Np4O4IBr3 [I4mm, tetragonal] | SevenNet-l3i5 (machine-learned potential) (remark: doubtful: it includes the strain energy of another functional's geometry) | energy of mixing ΔE_mix (reference states: NpOI and NpOBr, both in space group P4/nmm) 0.495 meV/atom
La2FeIr4Ge3 [P-4m2, tetragonal], neutral Ir_La center, cell size N_atoms = 30 | r2SCAN (remark: not the ground state) | DOS within ~0.4 eV of EF 0.573 states/eV per atom | spin polarization P close to the Fermi level -21.49 % | total magnetic moment per cell 9.641 μ_B | largest atomic spin magnetic moment 3.182 μ_B
In4Ga3BP8 [P2, monoclinic], Pb_Ga center (site 2 of 3), sublattice concentration 1/6 | HSE06 | calculated largest spacing between adjacent energy levels near the Fermi level 0.955 eV | calculated gap between the highest occupied and lowest unoccupied levels 0.000 eV
MnGa2O4 [C2/m] | HSE06 (remark: not the ground state) | total magnetic moment per atom 0.71 μB per atom